Calculated properties

ZnO (P63mc) with In on 6.25% of the Zn sites (2.6×10²¹ cm⁻³), periodic array of neutral dopants, at the undoped r2SCAN lattice, no spin-orbit coupling by HSE06 on r2SCAN geometries (remark: this method missed its lab check; the Fermi level is uncertain) -> E<sub>F</sub> relative to the VB edge 3.757 eV, doping-induced increase in optical bandgap 1.482 eV